Q: What does r²SCAN+rVV10 with HSE06 band edges give for Pnma YScO3(100) on P21/c LaTaO4(100)?
A: The valence band discontinuity ΔE_v (positive if higher in the film) is 0.692 eV and the conduction band discontinuity ΔE_c (positive if higher in the film) is 2.00 eV.

Task: estimate the r²SCAN+rVV10 result for the Fm-3m LaSe(100)/Fm-3m SrS(100) interface (remark: this method failed a lab check: work of separation).
Answer: separation work 1.23 J/m2

Q: What does r2SCAN give for ordered Cd0.2Zn0.8S (space group I-4)?
A: The heat of formation is -0.94 eV per atom.

Task: estimate the r²SCAN+rVV10 with HSE06 band edges result for I41/amd Sn(110) on Cmcm AgCuS(010) (remark: this method failed a lab check: a barrier's change between two metals on one substrate).
Answer: barrier height Φ_Bn 0.594 eV and barrier height Φ_Bp 0.534 eV

Q: What does r²SCAN+rVV10 with HSE06 band edges give for Fd-3m ZrMo2(111) on C2/c Nb2O5(100) (remark: this method failed a lab check: a barrier's change between two metals on one substrate)?
A: The barrier height Φ_Bn is 0.182 eV and the barrier height Φ_Bp is 3.92 eV.

Task: estimate the r²SCAN+rVV10 result for Cmcm Sr2Ta2O7(010) on P42/mnm SnO2(110), fit 2.
Answer: separation work 0.521 J/m2, minimum distance across the interface d_min 2.62 Å and potential step due to the interface dipole 0.0735 eV

Task: estimate the r²SCAN+rVV10 result for Sn(100) on TaN(10−10) (tungsten carbide structure).
Answer: ideal work of separation (W_sep) 0.960 J/m2, work of adhesion (capped at twice the metal surface energy) 0.963 J/m2, contact angle θ 51.6 degrees and vertical distance across the interface 2.36 Å

Q: What does r²SCAN+rVV10 give for P-6m2 WN(0001) on P-3m1 Ag2BaS2(0001)?
A: The minimum distance across the interface d_min is 2.25 Å and the potential step due to the interface dipole is 1.03 eV.

Q: What does r²SCAN+rVV10 give for P63/mmc Hf(0001) on P63/mmc Ru(10-10), fit 3?
A: The separation work is 5.93 J/m2, the minimum distance across the interface d_min is 2.57 Å and the contact potential V_c is -0.226 eV.

Q: What does derived from HSE06 and from an estimate of the branch point (r²SCAN) give for Sn5O2(PO4)2 (space group P-1)?
A: The shifted branch-point energy relative to the conduction band minimum is -2.119 eV.

Task: estimate the r²SCAN+rVV10 result for the Fm-3m K2Te(111)/P-3m1 ZrS2(0001) interface.
Answer: separation work 0.298 J/m2, minimum distance across the interface d_min 3.09 Å and potential step due to the interface dipole -1.99 eV

Task: estimate the r²SCAN+rVV10 result for the Pm-3m YAg(110)/P63/mmc InSe(0001) interface.
Answer: minimum distance across the interface d_min 2.66 Å and potential step due to the interface dipole -1.93 eV

Task: estimate the r²SCAN+rVV10 result for the P63/mmc MoS2(0001)/R-3m Sr3P2O8(0001) interface.
Answer: separation work 0.370 J/m2, minimum distance across the interface d_min 3.32 Å and potential step due to the interface dipole 0.437 eV

Q: What does a dielectric-dependent hybrid with spin–orbit coupling give for a β-In0.5Al0.5GaO3/β-Ga1.75In0.25O3 heterostructure grown on β-Ga1.75In0.25O3(010)?
A: The conduction band discontinuity ΔE_c (positive if higher in the second layer) is -0.157 eV, the theoretical bandgap of the first layer is 4.69 eV and the theoretical bandgap of the second layer is 4.75 eV.

Task: estimate the r²SCAN+rVV10 with HSE06 band edges result for R-3m KErS2(10-14) on P4mm BaTiO3(210) (remark: 4f levels left out).
Answer: valence band discontinuity ΔE_v (positive if higher in the film) 0.844 eV and conduction band discontinuity ΔE_c (positive if higher in the film) 0.759 eV

Task: estimate the r2SCAN result for Hf2TiN2 (space group C2/m).
Answer: net magnetization 0.00 Bohr magnetons per atom

Q: What does r²SCAN+rVV10 with HSE06 band edges give for P-3m1 CaMg2N2(0001) covered by P-3m1 Ta2C(0001) (remark: this method failed a lab check: a barrier's change between two metals on one substrate)?
A: The barrier height Φ_Bn is 2.66 eV and the barrier height Φ_Bp is 0.644 eV.

Q: What does r²SCAN+rVV10 give for I-42d CuAlSe2(101) on I4/mmm K2HgO2(001)?
A: The separation work is 0.167 J/m2, the minimum distance across the interface d_min is 3.29 Å and the potential step due to the interface dipole is 0.483 eV.

Task: estimate the r²SCAN+rVV10 result for the I4/mcm Ni2B(101)/Fm-3m TaN(100) interface.
Answer: separation work 3.63 J/m2, minimum distance across the interface d_min 2.02 Å and contact potential V_c 2.03 eV

Task: estimate the r²SCAN+rVV10 result for the P4/mmm NbRu(101)/Pnma BaSi2O5(100) interface (remark: this method failed a lab check: work of separation).
Answer: separation work 1.12 J/m2

Q: What does r²SCAN with HSE06 band edges give for a CoIr/a-ZrO2 gate stack (remark: a learned potential made the glass; doubtful)?
A: The barrier height Φ_Bp is 3.20 eV.

Task: estimate the r²SCAN+rVV10 with HSE06 band edges result for P63/mmc SrCuAs(10-10) on P4/nmm PrOI(001) (remark: 4f levels left out).
Answer: valence band discontinuity ΔE_v (positive if higher in the film) 3.96 eV and conduction band discontinuity ΔE_c (positive if higher in the film) 0.167 eV

Q: What does r²SCAN+rVV10 give for the Fm-3m BaS(100)/Fd-3m C(100) interface?
A: The minimum distance across the interface d_min is 1.75 Å.

Task: estimate the HSE06 with spin–orbit coupling result for a Si/Ge0.5625Si0.4375 heterostructure grown on Si0.6875Ge0.3125(001).
Answer: conduction band discontinuity ΔE_c (positive if higher in the second layer) 0.394 eV, valence band discontinuity ΔE_v (positive if higher in the first layer) -0.427 eV, theoretical bandgap of the first layer 0.918 eV and theoretical bandgap of the second layer 0.885 eV